First-principles data

## rhombohedral BSe (R3m)
HSE06 hybrid DFT results
computed least direct gap: 3.96 eV
computed band gap with spin-orbit coupling: 2.61 eV

## cubic RhSbS (P2$_{1}$3)
HSE06 hybrid DFT results
computed least direct gap: 1.82 eV
computed band gap with spin-orbit coupling: 1.44 eV
computed least direct gap with spin-orbit coupling: 1.75 eV